Computed values

Within HSE06 on r²SCAN geometries, an O atom (bonded to 1 In, 2 Ga and 1 Zn; 3.51 Å from the defect) at interstitial H (charge -1; as H on metal; nearest metals In at 1.8 Å, Zn at 2.0 Å, Zn at 2.5 Å, Ga at 3.2 Å and Zn at 3.2 Å) in melt-quenched amorphous InGaZnO4 (quench rate 270 K/ps) (remark: such values missed their lab check; a learned potential made the glass; usually not the lowest form at this charge; includes a lasting rearrangement of the glass) is found to have an oxygen-17 quadrupolar coupling C_Q of 2.95 MHz.